formula; symmetry; case; functional; remark; result
hexagonal Nb3AsTe3; P6_3/m, no. 176; -; optB88-vdW; -; density of states within about 0.4 eV of the Fermi level 0.451 states/eV per atom
tetragonal MgHfPt14; P4/mmm, no. 123; neutral B interstitial, 32-atom host supercell; DFT (PBEsol); -; density of states within about 0.4 eV of the Fermi level 0.974 states/eV per atom
Co2Pt3Ni4; C2/m; -; GAM; -; "density of states within about 0.4 eV of the Fermi level 1.141 states/eV per atom; spin polarisation near the Fermi level -73.33 %; largest spin moment on one atom 2.015 μB"
monoclinic Mg6Pt5Au; P2/m, no. 10; neutral N interstitial, 24-atom host supercell; hybrid DFT (HSE06); -; density of states within about 0.4 eV of the Fermi level 0.192 states/eV per atom
NbRu3Co2Al4; P4mm; neutral Al vacancy (site 3 of 4), 40-atom cell; DFT (r2SCAN); -; "density of states within about 0.4 eV of the Fermi level 0.552 states/eV per atom; spin polarisation near the Fermi level 3.04 %; net spin moment of the cell 9.347 μB; largest spin moment on one atom 1.433 μB"
orthorhombic Cu2GeSe3; -; Bi substitutional on Se (next to 3 Cu and 1 Ge), site fraction 1/15; optB88-vdW; -; density of states within about 0.4 eV of the Fermi level 0.266 states/eV per atom
rhombohedral Sc2GeTe; R-3m, no. 166; neutral Sc antisite on the Ge site, 28-atom host supercell; DFT (PBEsol); -; density of states within about 0.4 eV of the Fermi level 0.512 states/eV per atom
trigonal TaWSSe3; P-3m1, no. 164; neutral S-site vacancy, 36-atom host supercell; r2SCAN+rVV10; -; density of states within about 0.4 eV of the Fermi level 0.356 states/eV per atom
tetragonal Mg2TiRh4In; P4/mmm, no. 123; neutral Rh-site vacancy, 32-atom host supercell; r2SCAN+D3(BJ); -; density of states within about 0.4 eV of the Fermi level 0.280 states/eV per atom
monoclinic Ti8Si2CN3; Cm, no. 8; -; vdW-DF3-opt2; -; density of states within about 0.4 eV of the Fermi level 0.506 states/eV per atom
cubic TaCo2; Fd-3m, no. 227; Mn substitutional on Ta, 12.5% Mn substitution; optB88-vdW; -; "density of states within about 0.4 eV of the Fermi level 1.415 states/eV per atom; spin polarisation near the Fermi level -12.05 %; net spin moment of the cell 8.414 μB; largest spin moment on one atom 2.763 μB"
ZnGa5O8; I-4m2; neutral O vacancy (next to 4 Ga), 28-atom cell; SOGGA; -; density of states within about 0.4 eV of the Fermi level 0.057 states/eV per atom
trigonal Ta3Si5C8; P3m1, no. 156; -; r2SCAN-L; -; density of states within about 0.4 eV of the Fermi level 0.294 states/eV per atom
TaVMn; Imma; -; LDA (VWN); doubtful: the cells may be in different spin or electronic states, so their differences needn't come from the stated change; density of states within about 0.4 eV of the Fermi level 1.092 states/eV per atom
LaFeIn5; P4/mmm; neutral La interstitial, 28-atom cell; DFT (PBEsol); not the ground state; "density of states within about 0.4 eV of the Fermi level 0.749 states/eV per atom; spin polarisation near the Fermi level -34.52 %; net spin moment of the cell 5.749 μB; largest spin moment on one atom 1.678 μB"
Heusler ScNi2Ga; -; Li substitutional on Sc, site fraction 1/8; DFT (PBEsol); -; density of states within about 0.4 eV of the Fermi level 0.654 states/eV per atom
tetragonal Y2CoNiB2N2; P-4m2, no. 115; -; hybrid DFT (HSE06); -; density of states within about 0.4 eV of the Fermi level 0.259 states/eV per atom
Nb2WMo; P4/mmm; neutral Mo-on-Nb antisite, 32-atom cell; hybrid DFT (HSE06); -; density of states within about 0.4 eV of the Fermi level 0.557 states/eV per atom
monoclinic PtPd3Te8; C2/m, no. 12; neutral Pt antisite on the Pd site (site 1 of 2), 36-atom host supercell; DFT (r2SCAN); -; density of states within about 0.4 eV of the Fermi level 0.420 states/eV per atom
trigonal Ca2Pt6Si3; P31m, no. 157; neutral Ca-site vacancy, 33-atom host supercell; OFR2; -; density of states within about 0.4 eV of the Fermi level 0.406 states/eV per atom
tetragonal Hf3Si2; P4/mbm, no. 127; -; HSEsol; -; density of states within about 0.4 eV of the Fermi level 0.511 states/eV per atom
ZrNb3N4; P-6m2; P substituting for N (next to 6 Nb), 1 in 16; r2SCAN+SOC; -; density of states within about 0.4 eV of the Fermi level 0.279 states/eV per atom
orthorhombic Ti2NbAl3; Cmmm, no. 65; -; DFT (r2SCAN); -; density of states within about 0.4 eV of the Fermi level 0.630 states/eV per atom
Mo9NiSi6; C2; neutral Si vacancy (next to 8 Mo and 2 Si), 32-atom cell; DFT (LDA); -; density of states within about 0.4 eV of the Fermi level 0.622 states/eV per atom
orthorhombic ordered FeGa0.25Al0.75; Pmmm, no. 47; Zn substitutional on Fe (next to 6 Al and 2 Ga), 12.5% Zn substitution; DFT (PBEsol); -; "density of states within about 0.4 eV of the Fermi level 0.963 states/eV per atom; spin polarisation near the Fermi level -35.40 %; net spin moment of the cell 2.719 μB; largest spin moment on one atom 0.738 μB"
tetragonal Ir2PtCuAl8; P422, no. 89; neutral Ir-site vacancy (next to 8 Al and 2 Cu), 24-atom host supercell; DFT (LDA); -; density of states within about 0.4 eV of the Fermi level 0.405 states/eV per atom
cubic Ta3Ag; Pm-3n, no. 223; -; BEEF-vdW; -; density of states within about 0.4 eV of the Fermi level 1.163 states/eV per atom
monoclinic PdNb2Te4Se2; Cm, no. 8; -; r2SCAN-L; -; density of states within about 0.4 eV of the Fermi level 0.275 states/eV per atom
MoB; C2/c; Zr substituting for Mo, 1 in 14; optB86b-vdW; -; density of states within about 0.4 eV of the Fermi level 0.430 states/eV per atom
hexagonal Ti4AuAsN2; P-6m2, no. 187; Sn substitutional on As, site fraction 1/4; r2SCAN+SOC; -; density of states within about 0.4 eV of the Fermi level 0.537 states/eV per atom
monoclinic TiVS3; P2_1/m, no. 11; P substitutional on S (4-fold site), site fraction 1/18; DFT (r2SCAN); -; density of states within about 0.4 eV of the Fermi level 0.626 states/eV per atom
tetragonal Ti3IrO; I4/mcm, no. 140; -; DFT (PBEsol); -; density of states within about 0.4 eV of the Fermi level 0.794 states/eV per atom